DFT results

[DFT (r2SCAN)] TiCu3 (Fm-3m), on the lattice of VCu3: density of states within about 0.2 eV of the Fermi level = 0.644 states/eV per atom, mean Fermi velocity = 3.611 10⁵ m/s
[SevenNet-0 (machine-learned potential)] CdGaAlSSe3 (P1), -2% biaxial strain in the (001) plane: volume = 25.6 Å³ per atom
[PBEsol+SOC] Ta2WB2 (P4/mbm): density of states within about 0.2 eV of the Fermi level = 0.188 states/eV per atom
[PET-MAD-S 1.6 (machine-learned potential)] CaZrTeO6 (P312) (remark: without LO-TO splitting): highest zone-center phonon frequency = 685 cm⁻¹